BaSr2Sn3O6 (C2, #5) / DFT (LDA) / ΔHf: -2.28 eV/atom
Hf3Zr2S3Se7 (P3m1, #156) / DFT (LDA) (remark: doubtful: it includes the strain energy of another functional's geometry) / ΔHf: -1.51 eV/atom
ordered Hf0.5Zr0.5O2 (Pc, #7) / DFT-PBE (remark: doubtful: it includes the strain energy of another functional's geometry) / ΔHf: -3.43 eV/atom
InSe (I4/mcm, #140) / DFT (LDA) (remark: doubtful: it includes the strain energy of another functional's geometry) / ΔHf: -0.39 eV/atom; vs experiment: InSe (phase not stated): formation enthalpy -118 kJ/mol (298.15 K)